First-principles data

- CoNiSi₄ (R3̄m): MACE-MPA-0 (machine-learned potential) energy of formation -0.4 eV/atom
- KFeCrF₆ (Imma): PBE+U energy of formation -2.9 eV/atom
- PbCaSn₂O₆ (I4̄2m): WC (remark: doubtful: it includes the strain energy of another functional's geometry) energy of formation -1.9 eV/atom
- SnSi3Se8 (Pmmm): PBEsol energy of formation -0.1 eV/atom
- Hf₃ZrS₈ (P4̄m2): PBEsol energy of formation -1.4 eV/atom
- Cs₂NaFe₃F₁₂ (C2/m): PBE+U energy of formation -2.9 eV/atom
- Ge₂SbAlS₅ (P3m1): MACE-MPA-0 (machine-learned potential) (remark: doubtful: it includes the strain energy of another functional's geometry) energy of formation -0.4 eV/atom
- Cs₃Tl₂Cl₅ (P4/mmm): PET-MAD-S 1.6 (machine-learned potential) energy of formation -1.8 eV/atom